DFT results

Compound & Symmetry & measured & Theory & Result \\
\hline
orthorhombic AlCrB & Cmcm, #63 & - & r2SCAN, from the optical spectrum & Drude plasma frequency 1.99 eV \\
Lu4Al2O9 & P21/c & - & r2SCAN+rVV10 & modulus of rigidity 76 GPa; E 196 GPa \\
trigonal Pt$_2$MnSe$_6$ & P-31m, #162 & - & r2SCAN meta-GGA & E$_{form}$ -0.51 eV/atom \\
corundum-type indium sulfide & - & In2S3 (β, tetragonal, spinel type, I41/amd): smallest direct gap = 2.03 eV & r2SCAN meta-GGA & calculated minimum direct energy gap 1.24 eV \\